## monoclinic Y2AlTeSeBr5 (C2, #5)
hybrid DFT (HSE06) results
calculated minimum direct band gap: 3.55 eV

## orthorhombic Na2Si2S5 (Cmcm, #63)
hybrid DFT (HSE06) results
calculated minimum direct band gap: 4.53 eV

## MgW6O12 (R3)
DFT (r2SCAN) results
calculated minimum direct band gap: 2.42 eV

## tetragonal NaLi2Ca3Mg3SbAs2Te3 (P4/nmm, #129)
DFT (r2SCAN) results
calculated minimum direct band gap: 1.55 eV

## trigonal Ba3Sc2IrO9 (P-3m1, #164)
hybrid DFT (HSE06) results
calculated minimum direct band gap: 1.30 eV

## rhombohedral Cs4Pt3S5 (R-3c, #167)
hybrid DFT (HSE06) results
calculated minimum direct band gap: 2.82 eV

## monoclinic Na2ZnSnO4 (Pc, #7)
r2SCAN+rVV10 results
calculated minimum direct band gap: 2.26 eV

## hexagonal HgWSe2 (P-6m2, #187)
HSE06+D3 results
calculated minimum direct band gap: 1.07 eV
volumetric mass density: 10.66 g/cc

## tetragonal ZnCo2S3 (I-4m2, #119)
hybrid DFT (HSE06) results
calculated minimum direct band gap: 3.04 eV

## rhombohedral MgSi(BO3)F3 (R3, #146)
hybrid DFT (HSE06) results
calculated minimum direct band gap: 8.94 eV

## cubic Sr4SiAs4 (P-43n, #218)
hybrid DFT (HSE06) results
calculated minimum direct band gap: 1.73 eV

## triclinic Cs2I4O11 (P1, #1)
hybrid DFT (HSE06) results
calculated minimum direct band gap: 4.41 eV
volumetric mass density: 4.67 g/cc